Computed values

an O vacancy holding one H in amorphous InGaZnO4 of low density (4.75 g/cm³), mean over sites
functional: HSE06 (relaxed in HSE06) + transition-state theory with r2SCAN prefactors
remark: a learned potential made the glass; not checked against measurements
common logarithm of the jump frequency in s⁻¹ for the lowest-barrier H migration step among metal cations, charge state +1, at 100 °C: -7.0
common logarithm of the jump frequency in s⁻¹ for the lowest-barrier H migration step among metal cations, charge state +1, at 250 °C: -1.0
common logarithm of the jump frequency in s⁻¹ for the lowest-barrier H migration step among metal cations, charge state +1, at 400 °C: 2.3

m-ZrO2, substitutional Re on the Zr site, total spin moment of 2 μB in the -1 charge state and 1 μB in the -2 charge state, with a metastable structure in the -1 charge state
functional: r²SCAN
remark: one charge is never the lowest (negative U); the spin is unsure; this method missed its lab check
trap level Et − Ev (2-/-): 3.98 eV
trap depth Ec − Et (2-/-): 0.17 eV

bare tetragonal SrTiO3(001), SrO-ended, surface Sr atom (bonded to 8 O; 0.2 Å below the surface's top heavy atom; one of 8 alike)
functional: HSE06 ΔSCF on r2SCAN+rVV10 geometries
remark: its lab check passed, but had no case like this; the real surface's full reconstruction is left out
Sr 3d5/2 chemical shift referenced to the substrate's own Sr 3d5/2 line: 0.89 eV

amorphous carbon hydrogenated to 36 at.% H (model composition C96H54), reaction C=C + H2O → C(OH)-CH of one molecule with one C=C bond, at one 1.34 Å bond picked for a low transition state, with the attacked C bonded to 3 C, and the double bond's other C to 1 H and 2 C at angles of 116° and 128° to the bond
functional: r2SCAN+rVV10
remark: barely checked against measurements; the glass is a bond-switching model; probably about 0.2 eV too low, to judge by coupled cluster on molecules
ΔE‡ (relative to the separated gas molecule and glass): 1.39 eV
E_act with respect to the molecule's most favorable state next to the bond: 1.80 eV

elementary step SiH3OC(CH3)(CHC(CH3)(O))* → SiH2OC(CH3)(CHC(CH3)(O))* + H* over the Co/Si-terminated CoSi2(110) slab
functional: harmonic transition-state theory on RPBE//rev-vdW-DF2
remark: a lower, chelated state may have been missed; it probably has a faster way to split
log10(k1/s⁻¹), forward step, T = 200 °C: 8.8
log10(k1/s⁻¹), forward step, T = 300 °C: 9.4
log10(k1/s⁻¹), forward step, T = 400 °C: 9.9

SiO2(101) (α-cristobalite, single SiOH: 4.9 nm⁻²), surface O atom (bonded to Si, and to Si of the adsorbate; level with the adsorbate-free surface's top heavy atom) beside the adsorbed product of the step O-SiMe2(NMe2)* + N2H4 → O-SiMe2(NHNH2)* + HNMe2 (earlier: SiMe2(NMe2)2 binds at O-H and loses NMe2 as HNMe2), adsorbate coverage of 0.61 per nm²
functional: r2SCAN+rVV10
remark: the product may have lower forms
r(O-Si): 1.60 Å
O–Si(ads) bond length: 1.64 Å

RuAl (space group Pm-3m), Ga on Ru's site at the antiphase boundary on (112), 1/2[11-1] translation, with the structure then moved off ideal parallel to the fault plane
functional: PBEsol on r2SCAN geometries
remark: not checked against measurements
ΔE_seg (site adjacent to the fault plane, nearest position, negative = segregation favored): -0.600 eV

bond scission of adsorbed CH3CHOH that gives CH3CHO* and H* on tungsten (110)
functional: rev-vdW-DF2
remark: this method missed its lab check
activation energy from the adsorbed reactant: 0.52 eV

amorphous Ga-Zn oxide (Ga:Zn = 2:1), Ga atom (bonded to 4 O; 2.69 Å from the defect) at an O vacancy holding two H (charge +2; as one H on metal and a hydroxyl; the missing O was bonded to 3 Ga; nearest metals Ga at 1.6 Å, Ga at 2.0 Å, Ga at 2.7 Å, Ga at 3.4 Å and Ga at 3.4 Å)
functional: LAK on r2SCAN geometries
remark: such values missed their lab check; a learned potential made the glass; includes a lasting rearrangement of the glass
quadrupole interaction constant C_Q of the ⁷¹Ga nucleus: -9.2 MHz

(110)-oriented SrTiO3/BaTiO3 perovskite superlattice, 2/2 cation-layer stacking, stress-free
functional: GGA-PBEsol
remark: not checked against measurements
ΔEf w.r.t. 0.5 SrTiO3 + 0.5 BaTiO3 (both perovskite): 17.3 meV per formula unit

NaCl (space group Fm-3m), cleavage on the (111) plane, interlayer spacing 1.62 Å at the cut, Na termination on one face and Cl on the other
functional: r²SCAN
decohesion energy without relaxation at a separation of 1.4 Å beyond the equilibrium interplanar spacing: 1.249 J/m^2
decohesion energy without relaxation at a separation of 1.47 Å beyond the equilibrium interplanar spacing: 1.334 J/m^2
decohesion energy without relaxation at a separation of 1.9 Å beyond the equilibrium interplanar spacing: 1.852 J/m^2
decohesion energy without relaxation at a separation of 2.6 Å beyond the equilibrium interplanar spacing: 2.560 J/m^2
decohesion energy without relaxation at a separation of 3.6 Å beyond the equilibrium interplanar spacing: 3.047 J/m^2

an NbOI2-type monolayer of NbOBr2, at -2% strain along the halogen-bridged axis with the other axis held, uniform polarization reversal at fixed lattice, at the transition state
functional: r2SCAN+rVV10
remark: not checked against measurements
length of the shortest Nb–O bond at the 6-coordinated Nb site: 1.83 Å
maximum Nb–O bond length for Nb with coordination number 6: 2.04 Å
length of the shortest Nb–Br bond at the 6-coordinated Nb site: 2.58 Å
maximum Nb–Br bond length for Nb with coordination number 6: 2.67 Å

Rh (space group Fm-3m), substitutional Co dopant
functional: RPBE + defect scattering theory
remark: the functionals differ widely
dρ_0/dc (c → 0): 1.54 μΩ cm per at.%

aqueous conversion of [PbCl(H2O)3]⁺ (distorted seesaw, singlet) to [PbCl(H2O)2]⁺ (trigonal pyramidal, singlet), stoichiometry completed with H₂O(l)
functional: ωB97M-V/SMD//B3LYP-D4 with no outer waters
remark: not checked against measurements
standard ΔG at 25 °C: -1.5 kJ mol⁻¹

the reaction MoH2Cp2(g) + 2 SiH4(g) → MoSi2(s) + 5 C2H2(g) + 5 H2(g)
functional: ωB97M-V with measured sublimation enthalpies and rev-vdW-DF2's formation energy of the solid
remark: this method missed its lab check
ΔH_298K for the reaction: 7.42 eV

short-circuited Pt(110)/Hf0.5Zr0.5O2(001)/Pt(110) capacitor with a polar Pca2_1 film, film thickness 8 cation planes, chemically ordered alloy, face-centered cubic platinum strained in-plane to match the film, atomically sharp interfaces, single-domain state, P measured from cubic fluorite
functional: r2SCAN+rVV10
remark: the same calculation in HSE06 missed its lab check; the electrode is strained by up to 5.7%; an electrode reconstructed
EC − EF at the interface that the polarisation points away from: 2.61 eV
electron SBH at the interface on the head side of the polarization vector: 3.09 eV
p-type SBH (polarization away from the interface): 2.00 eV
hole SBH at the interface on the head side of the polarization vector: 1.53 eV

diamond (C), substitutional Al dopant, charge +1, spin 1, about C3v symmetry, nucleus: C with 3 C at 1.51 Å and 1 Al at 1.76 Å, 2.93 Å from the atom with the most spin
functional: r2SCAN on HSE06 geometries
remark: probably depends on the cell's size; in a test radical the isotropic part was over 25% off the all-electron value
isotropic ¹³C hyperfine coupling constant: -1.64 MHz
anisotropic ¹³C HFC A_aniso (A∥ = A_iso + 2A_aniso): -0.37 MHz

Ru(0001) (clean surface), reaction [C5H6O2]H* + Hf(OtBu)4 → [C5H6O2]Hf(OtBu)3* + tBuOH (Hf(OtBu)4 = tetrakis(tert-butoxo)hafnium) at a full inhibitor layer of acetylacetone (enol) (bound by Hacac → C5H7O2* + ½ H2; 2.5 per nm²), less one molecule per cell,, simulation cell cross-section 1.57 nm²
functional: optB88-vdW//r2SCAN+rVV10
remark: not checked against measurements; the separated products may be too high
reaction energy including product desorption, relative to the separated reactants: -1.14 eV

perovskite LaAlO3, stress-free, space group Imma, pseudocubic axes a ≤ b ≤ c, single domain at 0 K and fixed strain
functional: r2SCAN+rVV10 with its own Born charges and ε∞
remark: its symmetry isn't settled
static relative permittivity along the a axis: 25.4
static dielectric tensor component εbb: 25.7
εc(0): 25.8

non-crystalline In–Ga–Zn oxide with [In]:[Ga]:[Zn] = 1:3:6, Zn atom (bonded to 4 O at 1.93 to 2.02 Å), defect-free quenched configuration #4
functional: r2SCAN with semicore states
remark: such values missed their lab check; a learned potential made the glass
zinc-67 quadrupolar coupling C_Q: 19.9 MHz

reaction CH3C(O)OOH + SiHF(SiH3)2 → CH3COOH + SiF(OH)(SiH3)2 in aqueous solution, undissociated solutes at 1 mol L⁻¹ in pure water, no explicit solvent molecules
functional: PBE0-D3(BJ)/SMD//B3LYP-D4
remark: checked against only a few measurements
G(products) − G(reactants) at 25 °C: -426.4 kJ mol⁻¹

gas-phase dissociative electron attachment e⁻ + HfCl(NMe2)2 → HfCl(NMe2)⁻ + NMe2
functional: ωB97M-V//ωB97X-D3(BJ)
remark: not checked against measurements
thermodynamic threshold energy at 0 K: 3.24 eV

initially bare Al(111), after adsorbing 21.8 F per nm², 0.83 nm² cell
functional: RPBE//r2SCAN+rVV10
remark: a rebuilt layer, which a real surface needn't reach; r2SCAN+rVV10 missed its lab check on level shifts
work function: 4.21 eV
change in surface work function compared with the surface before modification: 0.19 eV

uncovered MgO (100) crystal face, etch step *Mg + *OH + HBr(g) → *Mg-Br + H2O(g) (HBr turning OH into H2O; once the site has reacted with 1 HBr), supercell cross-section 1.41 nm²
functional: r2SCAN+rVV10
remark: charges from the smooth valence density
transition-state Bader charge q of the reacting oxygen atom: -1.45 e
transition-state Bader charge q of the reacting bromine atom: -0.57 e
transition-state Bader charge q of the reacting hydrogen atom: 0.41 e